First-principles data

crystal & space group & theory & remark & magnetization M [μB per atom] \\
\hline
lithium molybdenum sulfide (LiMo$_4$S$_8$) & R3m, rhombohedral & r2SCAN meta-GGA & - & 0.0 \\
Heusler Ru$_2$MnSi & - & r2SCAN meta-GGA & - & 0.0 \\
BiO(PO4) & C2/c & r2SCAN meta-GGA & - & 0.0 \\
lanthanum antimonide (La$_5$Sb$_3$) & P6$_3$/mcm, hexagonal & r2SCAN+rVV10 & the magnetic order is undecided & 0.2 \\
Cl2 O7 Sm2 Ta2 & C2/m, monoclinic & r2SCAN meta-GGA & 4f moments left out & 0.0 \\
Li3NiOF3 & P4/mmm & HSE06 hybrid DFT & - & 0.0 \\
barium rhodium germanide (BaRhGe$_3$) & I4mm, tetragonal & r2SCAN meta-GGA & - & 0.0 \\
copper uranium oxide (Cu$_2$UO$_4$) & C2/m, monoclinic & r2SCAN+rVV10 & - & 0.0 \\
MgZrFe$_4$ intermetallic & F-43m, cubic & r2SCAN meta-GGA & - & 1.3 \\
ScIrPt2 & P4/mmm & r2SCAN meta-GGA & - & 0.0 \\
elpasolite Cs$_2$NaHoF$_6$ & - & DFT (PBE) & 4f moments left out & 0.0 \\
mercury chloride (HgCl) & I4/mmm, tetragonal & r2SCAN+D3 & - & 0.0 \\
LiPrPtSn & Pnnm & r2SCAN meta-GGA & 4f moments left out & 0.0 \\
lithium manganese fluoride (Li$_2$MnF$_6$) & P4$_2$/mnm, tetragonal & r2SCAN+U & the magnetic order is undecided & 0.3 \\
La2Fe2P2N & C2/m & r2SCAN meta-GGA & - & 0.0 \\
Cd2 Cl1 P3 & C2/c, monoclinic & DFT (PBE) & - & 0.0 \\
Cl1 I1 Zr1 & Pnma, orthorhombic & HSEsol & - & 0.0 \\
C1 Eu1 O3 & R-3c, rhombohedral & r2SCAN meta-GGA & - & 1.4 \\
Bi2 O12 Pb3 Si3 & P6$_3$/m, hexagonal & r2SCAN meta-GGA & - & 0.0 \\
cubic Pb$_2$MgTeO$_6$ & - & r2SCANh & - & 0.0 \\
lanthanum iron silicide (LaFe$_2$Si$_2$) & I4/mmm, tetragonal & DFT (PBE) & - & 0.0 \\
LiCa3 & R-3m & r2SCAN+rVV10 & - & 0.0 \\
CaBiO3 & Pnma & r2SCAN meta-GGA & - & 0.0 \\
rubidium yttrium hydride (Rb$_3$Y$_2$H$_8$) & I4/mmm, tetragonal & DFT (PBE) & - & 0.0 \\
MoFeRa$_{2}$O$_{6}$ & I4/mmm & r2SCAN meta-GGA & the magnetic order is undecided & 0.4 \\
ordered Mg$_{0.5}$Zn$_{0.5}$Ag & Fm-3m, cubic & DFT (PBE) & - & 0.0 \\
WIrB4 & Pmma & r2SCAN meta-GGA & - & 0.0 \\
Cl2 F2 K1 Mn1 & P4/mmm, tetragonal & r2SCAN+U & - & 0.7 \\
H6 O10 S2 Sr1 & P-3, trigonal & r2SCAN+rVV10 & - & 0.0 \\
lithium lutetium niobium oxide (LiLu$_2$NbO$_6$) & R3, rhombohedral & r2SCANh & - & 0.0 \\
ordered K$_{0.4}$Na$_{2.6}$Bi & I4/mmm, tetragonal & r2SCAN+rVV10 & - & 0.0 \\
Sn2Ta2O3F8 & P-1 & r2SCAN+rVV10 & - & 0.0 \\